{"formula": "ReO3", "sg": "Pnma", "xc": "GGA-PBE", "net moment [μB/atom]": 0.0}
{"formula": "HfWC2", "sg": "P63/mmc", "xc": "r2SCAN meta-GGA", "net moment [μB/atom]": 0.0}
{"formula": "V₃WMn₈Al₂Si₂", "sg": "No. 123", "xc": "r2SCAN meta-GGA", "net moment [μB/atom]": 1.2}
{"formula": "Sr2InSbO6", "sg": "P21/c", "xc": "r2SCAN meta-GGA", "net moment [μB/atom]": 0.0}
{"formula": "Ba₂ThSe₆", "sg": "No. 141", "xc": "r2SCAN+rVV10", "net moment [μB/atom]": 0.0}
{"formula": "CsBaZn₂Sb₄", "sg": "No. 99", "xc": "r2SCAN+rVV10", "net moment [μB/atom]": 0.0}
{"formula": "SrMgHgSn", "sg": "No. 216", "xc": "r2SCAN meta-GGA", "net moment [μB/atom]": 0.0}
{"formula": "SrAl₂O₄", "sg": "No. 7", "xc": "r2SCAN meta-GGA", "net moment [μB/atom]": 0.0}
{"formula": "Rb₃TaSe₅", "sg": "No. 176", "xc": "r2SCAN+rVV10", "net moment [μB/atom]": 0.0}
{"formula": "Rb₃KNa₂P₂", "sg": "No. 156", "xc": "r2SCAN+rVV10", "net moment [μB/atom]": 0.0}
{"formula": "CsNaBaBr₄", "sg": "No. 62", "xc": "HSEsol", "net moment [μB/atom]": 0.0}
{"formula": "LuAgSe₂", "sg": "No. 156", "xc": "r2SCAN meta-GGA", "net moment [μB/atom]": 0.0}